Simulation summary

Compound, System, Theory, Remark, Result
baddeleyite-type hafnium oxide, "tungsten interstitial, charge +1, spin 1/2, about C1 symmetry, nucleus: Hf with 7 O at 2.04 to 2.26 Å, 4.94 Å from the atom with the most spin", hybrid DFT (HSE06), hardly checked against measurements for such a metal; the isotropic part lacks core polarization, isotropic ¹⁷⁷Hf hyperfine coupling a 18.1 MHz; axial ¹⁷⁷Hf hyperfine coupling b (A∥ = a + 2b) 1.01 MHz
"acetic acid adsorbed on AlN(0001), with NH2 on three in four of the top Al atoms and NH3 on the rest", "coverage 1.00 per nm², intact", HSE06-D3//r²SCAN+rVV10, "not checked against measurements; the slab has an unscreened polarization field; at best metastable, as a reacted form is lower in r2SCAN+rVV10", adsorption energy (negative if bound) -0.60 eV
Si-substituted wurtzite Al0.67Sc0.33N (cation-site fraction 12.5%) with compensating cation vacancies (cation-site fraction 4.17%), "zero external stress, random alloy modelled by one Al24Sc16Si6N48 SQS", DFT (PBEsol), the same calculation in r2SCAN+rVV10 missed its lab check, electromechanical coupling kt² 17.9 %
V_O defect in amorphous InGaZnO4 with a low density of 5.24 g/cm³, "structure 4, 168 atoms per cell", DD-PBE0 + transition-state theory with r²SCAN prefactors, a learned potential made the glass; not checked against measurements, "log10 of the defect's diffusivity in cm²/s (charge +2, at 100 °C) -26.7; log10 of the defect's diffusivity in cm²/s (charge +2, at 200 °C) -21.6; log10 of the defect's diffusivity in cm²/s (charge +2, at 300 °C) -18.3; log10 of the defect's diffusivity in cm²/s (charge +2, at 400 °C) -15.9"
"MgCp2 adsorbed on dried amorphous SiO2, with strained, exposed Si and 1.4 free OH per nm²", 0.69 intact molecules per nm², ωB97M-V//r²SCAN+rVV10, "the same calculation in r2SCAN+rVV10 missed its lab check; partly dissociated, with a bond stretched by over 18%; one small patch, and a learned potential made the glass; the surface is metastable, as it has a lower form; at best metastable, as a reacted form is lower in r2SCAN+rVV10", adsorption energy (negative if bound) -1.13 eV
gaseous COCl2⁻, "doublet, anion of: carbonyl chloride", ωB97X-D3(BJ), -, harmonic wavenumber (mode 1 of 6 in ascending order) 64 cm-1; harmonic wavenumber (mode 2 of 6 in ascending order) 177 cm-1; harmonic wavenumber (mode 3 of 6 in ascending order) 236 cm-1; harmonic wavenumber (mode 4 of 6 in ascending order) 386 cm-1; harmonic wavenumber (mode 5 of 6 in ascending order) 509 cm-1; harmonic wavenumber (mode 6 of 6 in ascending order) 1952 cm-1
trimethylgallium (TMGa) on clean Ru(0001), 0.99 intact molecules per nm², rev-vdW-DF2, "the same calculation in r2SCAN+rVV10 missed its lab check; at best metastable, as a reacted form is lower in r2SCAN+rVV10", adsorption energy (negative if bound) -1.47 eV
an extra Pb atom in organosilicate glass (SiCOH) with two methyl groups to three Si, mean over cells' lowest sites, HSE06 on r²SCAN geometries, not checked against measurements; the glass is a bond-switching model, transition level above valence band (+2/+1) 2.61 eV; transition level above valence band (+1/0) 4.11 eV
Si(111) with one H bonded to every outermost Si atom, "etch step (*Si)SiCl3 + HF(g) + H2O(g) → *SiH + H2O(g) + SiCl3F(g) (HF breaking the last Si-Si back bond, with H2O as the proton's relay), in-plane supercell area: 1.15 nm2", HSE06-D3(BJ)//r²SCAN+rVV10, r2SCAN+rVV10 missed its lab check on barriers; a higher saddle may lie on the way; the saddle covers only a later part of the step; the saddle covers only part of the step, reverse barrier (from the adsorbed products) 2.44 eV
"hydroxylated m-ZrO2(-111), bridging OH coverage 4.5 nm⁻²", "bis(ethylcyclopentadienyl)ruthenium adsorbed on a full inhibitor layer of bis(dimethylamino)dimethylsilane (bound by SiMe2(NMe2)2 + H* → SiC4H12N* + C2H7N; 2.3 per nm²), 1.33 nm² slab cell, gas phase at 10 Pa", transition-state theory on HSE06-D3(BJ)//r²SCAN+rVV10, not checked against measurements; the reference layer relaxed to a lower form; with estimated vibrations, "log10 of the equilibrium fractional coverage by the intact molecule, ignoring reactions (250 °C) -8.9"
isolated neutral Tc–Pt atom pair, "lowest electronic state found, head-on collision, vs. center-of-mass energy", scalar-relativistic PBE0, not checked against measurements, distance of closest approach (at 300 eV) 0.961 Å; distance of closest approach (at 1000 eV) 0.730 Å; distance of closest approach (at 3000 eV) 0.535 Å
amorphous Si3N4 with 4.3 NH2 and 4.3 NH per nm², "reaction [C4H7O2]* + Ru(tmm)(CO)3 → [C4H7O2]Ru(tmm)(CO)2* + CO (Ru(tmm)(CO)3 = tricarbonyl(trimethylenemethane)ruthenium) at a full inhibitor layer of butanoic acid (bound by nPrCOOH + NH2* → C4H7O2* + NH3; 4.3 per nm²), 1.16 nm² cell", optB88-vdW//r²SCAN+rVV10, not checked against measurements; its edge-sharing tetrahedra may be unusually reactive; one patch of a glass that a learned potential made; the slab has a lower form, transition-state energy (relative to the separated reactants) 1.50 eV; activation barrier (from the adsorbed state) 2.27 eV; reaction energy (from the separated reactants to the adsorbed products) 1.47 eV; reaction energy (from the separated reactants to the separated products) 1.33 eV